[HSE06] 3C-SiC [F-43m], Ga on Si's site, 3C polytype, charge 0, spin 1/2, about C3v symmetry, nucleus: C with 4 Si at 1.89 to 1.90 Å, 2.97 Å from the atom with the most spin, mean of 3 alike: smallest-magnitude principal value of the ¹³C hyperfine tensor = 1.32 MHz, intermediate-magnitude principal value of the ¹³C hyperfine tensor = 1.50 MHz, ¹³C hyperfine tensor eigenvalue with the largest absolute value = 19.7 MHz, core-polarization contribution to the ¹³C isotropic hyperfine coupling constant = -6.87 MHz
[HSE06] C [Fd-3m], aluminum-oxygen pair (AlC–OC), charge -2, spin 1/2, about C1 symmetry, nucleus: C with 4 C at 1.53 to 1.55 Å, 2.31 Å from the atom with the most spin: smallest-magnitude principal value of the ¹³C hyperfine tensor = 53.4 MHz, intermediate-magnitude principal value of the ¹³C hyperfine tensor = 53.5 MHz, ¹³C hyperfine tensor eigenvalue with the largest absolute value = 68.0 MHz, core-polarization contribution to the ¹³C isotropic hyperfine coupling constant = -3.70 MHz